Calculations on Zr4CSb2N [P-3m1] with r2SCAN yield an interband ε2 (0.5 eV) of 52, an interband ε2 (0.75 eV) of 35, an interband ε2 (1 eV) of 27, an interband ε2 (1.25 eV) of 29, an interband ε2 (1.5 eV) of 28 and an interband ε2 (2 eV) of 16.

With HSE06, we obtain for Tl₂Ac₂NpS₆ [C2/m, no. 12] a calculated least direct gap of 2.31 eV.